Simulation summary

tetragonal ordered LaGa3.5Al0.5 (P-4m2); r²SCAN; E_form: -0.54 eV per atom
trigonal BaCrIO6 (P312); r²SCAN; E_form: -1.72 eV per atom
ScHf2N3 (P-3m1); r²SCAN; E_form: -2.04 eV per atom
trigonal Sr6N3H2I (P-3m1); r²SCAN; E_form: -0.93 eV per atom
HfGe (Pnma); r²SCAN; E_form: -0.69 eV per atom
hexagonal BaY2Zn6 (P6/mmm); r²SCAN; E_form: -0.28 eV per atom
tetragonal Sr2MgNi3Sn4 (P-4m2); r²SCAN; E_form: -0.39 eV per atom
hexagonal Mg14CuSn (P-6m2); r²SCAN; E_form: 0.00 eV per atom
Sc2Se3 (C2/c); r²SCAN; E_form: -1.94 eV per atom
monoclinic Tl3Ca2CeS6 (C2/m); r2SCAN+rVV10; E_form: -1.45 eV per atom
rhombohedral CsCo2PdCl8 (R-3); r2SCAN+U+rVV10; E_form: -1.07 eV per atom
monoclinic BaLaSb2Te6 (P21/c); r2SCAN+rVV10; E_form: -0.99 eV per atom
monoclinic Pb(NH3)2F2 (C2/m); r2SCAN+rVV10; E_form: -0.94 eV per atom
C12H15N3S (P-1); r2SCAN+rVV10; E_form: -0.04 eV per atom
hexagonal La3Rh2In4 (P-6); r²SCAN; E_form: -0.77 eV per atom
rhombohedral K3NpPu3S8 (R-3m); r2SCAN+rVV10; E_form: -1.95 eV per atom